First-principles data

ZrV2H4 (space group I41/a), +3.6% equibiaxial strain in (110)
functional: MACE-MPA-0 (machine-learned potential)
ΔE vs. the undeformed cell: 17.48 meV atom⁻¹
half-trace of the in-plane stress tensor (compression negative): 8.815 GPa

Cs4PbSnSe6 (space group Cm), +3% (001) biaxial strain, out-of-plane dimension fixed
functional: DFT (LDA)
ΔE vs. the undeformed cell: 7.029 meV atom⁻¹
half-trace of the in-plane stress tensor (compression negative): 0.928 GPa